formula	symmetry	theory	result
Ni-Rh-Zn compound NiRh4Zn3	Pmmm	r2SCAN meta-GGA	states at the Fermi level 0.61 per eV per atom
LaUO2I2	P4mm	r²SCAN+rVV10 shifted to the HSE06 gap	refractive index at long wavelengths 2.24; electronic permittivity 5.02; refractive index at 589 nm 2.58; birefringence at long wavelengths 0.157; birefringence at 589 nm 0.343; onset of direct absorption at 1 per μm 2.13 eV
VS2 (vanadium sulfide)	I-4m2	HSE06 hybrid DFT	calculated least direct gap 0.48 eV
RbSe2IO8	C2/m	r2SCAN meta-GGA	mean Bader basin volume (Rb) 27.1 Å³; mean Bader basin volume (Se) 8.4 Å³; mean Bader basin volume (I) 22.9 Å³; mean Bader basin volume (O) 16.8 Å³
CeRhPbH2 (cerium rhodium lead hydride)	P63/mmc	r2SCAN meta-GGA	mean Bader charge (Ce) 1.63 e; mean Bader charge (Rh) -0.73 e; mean Bader charge (Pb) -0.11 e; mean Bader charge (H) -0.40 e
Ba6Bi3P (barium bismuth phosphide)	P21/c	r²SCAN+rVV10	electron effective mass 0.21 m_e
Ca-In-Sn-Bi compound CaInSnBi	Pmmm	r²SCAN+rVV10	permittivity at 633 nm (ε1) -19; permittivity at 633 nm (ε2) 20
Li-Pd-Cd compound Li4PdCd	Cmcm	r2SCAN meta-GGA	permittivity at 633 nm (ε1) -12; permittivity at 633 nm (ε2) 5.3
B1 CaPo	-	HSE06 hybrid DFT	calculated band gap 2.07 eV
Co2RhPd	P4/mmm	r2SCAN meta-GGA	interband ε2 (0.5 eV) 60; interband ε2 (0.75 eV) 56; interband ε2 (1 eV) 50; interband ε2 (1.25 eV) 42; interband ε2 (1.5 eV) 37; interband ε2 (2 eV) 25
C12H10Eu2O16	P-1	r²SCAN+rVV10	electrons per atom (filled shells, Eu 5d) 1.1; band centre from the valence band top (filled shells, Eu 5d) -4.20 eV; electrons per atom (filled shells, Eu 4f) 6.2; band centre from the valence band top (filled shells, Eu 4f) -1.15 eV; electrons per atom (filled shells, H 1s) 0.4; band centre from the valence band top (filled shells, H 1s) -6.54 eV
NaCeScCl6 (sodium cerium scandium chloride)	C2/c	r²SCAN+U shifted to the HSE06 gap	refractive index at 589 nm (along b) 1.70; refractive index at 589 nm (along c) 1.74; refractive index at 589 nm (perpendicular to the bc plane) 1.79
YbO(OH)	P21/m	r2SCAN meta-GGA	mean Bader basin volume (Yb) 12.2 Å³; mean Bader basin volume (O) 13.7 Å³; mean Bader basin volume (H) 2.4 Å³
Y3Al3Si2 (yttrium aluminum silicide)	Cmcm	r2SCAN meta-GGA	states at the Fermi level 0.40 per eV per atom
RbCuUS3 (rubidium copper uranium sulfide)	Cmcm	r2SCAN meta-GGA	mean Bader basin volume (Rb) 27.9 Å³; mean Bader basin volume (Cu) 13.6 Å³; mean Bader basin volume (U) 19.4 Å³; mean Bader basin volume (S) 30.3 Å³
ScMn2SiC	Cmcm	r2SCAN meta-GGA	mean interband ε2 from 800 to 2500 nm 29
Ba-In-Al-Sn compound Ba3InAlSn2	Imm2	r2SCAN meta-GGA	states at the Fermi level 0.36 per eV per atom
Mn5(PO4)2(P2O7)2	P21/c	r²SCAN+U	nearest neighbours (P–O) 1.49 Å; nearest neighbours (Mn–O) 1.87 Å
YAc(AsO4)2	I-4	r2SCAN meta-GGA	electron density of states mass 0.45 m_e; effective density of conduction states at 300 K 7.5e+18 per cm³; distance to the next conduction band 1.31 eV; hole mass 3.3 m_e; hole density of states mass 6.8 m_e; effective density of valence states at 300 K 4.4e+20 per cm³
La2IrCu	P4/mmm	r2SCAN meta-GGA	states at the Fermi level per eV per atom of its element (La 5d) 0.75; states at the Fermi level per eV per atom of its element (La 4f) 0.10; states at the Fermi level per eV per atom of its element (Ir 5d) 0.31; states at the Fermi level per eV per atom of its element (Cu 3d) 0.11
LiRu3O8 (lithium ruthenium oxide)	P21/c	r2SCAN meta-GGA	field gradient Vzz (Li) 0.071 ×10²¹ V/m²; field gradient's asymmetry (Li) 0.46; quadrupole coupling size (Li) 0.068 MHz; highest NQR line (Li) 0.035 MHz
Mg-Au compound MgAu2	Cmcm	r2SCAN meta-GGA	interband ε2 (0.5 eV) 63; interband ε2 (0.75 eV) 26; interband ε2 (1 eV) 18; interband ε2 (1.25 eV) 16; interband ε2 (1.5 eV) 24; interband ε2 (2 eV) 6.5
Ca-Au-In compound Ca3Au9In2	Immm	r2SCAN meta-GGA	interband ε2 (3 eV) 5.3; interband ε2 (5 eV) 5.4
V5C2 (vanadium carbide)	C2/c	r2SCAN meta-GGA	volume 10.6 Å³/atom
Rb4Be3O5	C2/c	r2SCAN meta-GGA	energy above hull 0.0 meV/atom; cohesive energy 4.54 eV/atom; density 3.80 g/cm³
La6GeAs2S3	C2/m	r²SCAN+rVV10	absorption of a small sphere in water (400 to 700 nm) 12 μm²/μm³; absorption of a small sphere in water (700 to 1350 nm) 14 μm²/μm³
BiInBr6 (bismuth indium bromide)	C2	r²SCAN+rVV10	volume 33.2 Å³/atom
Rb2Ti4H3F21	P-1	r2SCAN meta-GGA	formation energy -3.23 eV/atom
Nb5S2 (niobium sulfide)	C2/c	r2SCAN meta-GGA	formation energy -0.59 eV/atom
Y2RhGeSi	C2/m	r2SCAN meta-GGA	volume 20.0 Å³/atom
Mg4VN4 (magnesium vanadium nitride)	P-1	r2SCAN meta-GGA	volume 11.5 Å³/atom
La-Y-Co compound La3YCo	C2/m	r2SCAN meta-GGA	magnetic moment 0.00 μB/atom